We ran r²SCAN + T-matrix and Boltzmann transport on the O vacancy in GaInZnO4 (space group R3m) (ordered model, O site with 3 Ga and 1 Zn nearest neighbors, neutral defect density 1e20 cm⁻³) (remark: this method missed its lab check; the real, disordered material conducts heat much less well; a lower structure may have been missed; this charge state may not be the stable one) and found that its phonon thermal conductivity parallel to the c-axis at T = 300 K is 16.1 W/(m K).

When an interstitial fluorine atom (F_i) in 4H-SiC (4H host, 1×10²⁰ defects per cm³ in charge state +1, scattering by free electrons and holes omitted) is calculated with HSE06 (partly with r²SCAN force constants) + T-matrix and Boltzmann transport (remark: the same calculation in r2SCAN missed its lab check on dopants that give free carriers; the defect's scattering is probably a little low; rough, as an atom is too loosely held to be harmonic), the κ_L (⊥ c, 300 K) is 287 W/(m K) and the phonon thermal conductivity parallel to the c-axis at T = 300 K is 226 W/(m K).